1. Cs2CdSnCl6 (Fm-3m), S substituting for Cl, 1 in 18: HSE06 hybrid DFT (remark: doubtful: a missing or small moment may come from starting with too little spin, or none) computed maximum bandgap in the neighbourhood of the Fermi energy 1.712 eV, computed HOMO-LUMO gap 0.000 eV